Calculated properties

Eu2Ge (Pnma), (100) surface plane, outermost layer Eu, subsurface Eu and 2 Ge; DFT (r2SCAN); E_vac − EF 2.05 eV